| formula | space group | case | functional | result | lab value |
|---|---|---|---|---|---|
| Zr3Te2Se | #155 | - | DFT-PBEsol | volume 22.0 Å³/atom | - |
| SrTiO3 | R-3 | +1.5% biaxial strain in the (10-10) plane | DFT-PBEsol | theoretical direct gap Eg,dir 3.672 eV | unstrained SrTiO3 (cubic perovskite, Pm-3m): smallest direct gap 3.75 eV (Γ-Γ) |
| SrCd4 | #139 | - | r2SCAN+rVV10 | volume 26.1 Å³/atom | - |
| CaSnP2O8 | #12 | - | DFT-r2SCAN | lowest ω_opt(Γ) (< 0 if imaginary) 22.47 1/cm | - |
| AlB2N2P | #119 | at 5 GPa | DD-r2SCANH | theoretical band gap 2.21 eV | - |
| Mo5RuCuAl | #25 | - | DFT-HSE06 | volume 14.4 Å³/atom | - |
| Mg2Nb2IBr7 | #8 | - | r2SCAN+D3(BJ) | volume 26.7 Å³/atom | - |
| BaAu2SiSe4 | #23 | - | DFT-PBEsol | vt (polycrystal) 1.183 km s⁻¹; Debye temperature (elastic) 133.4 K | - |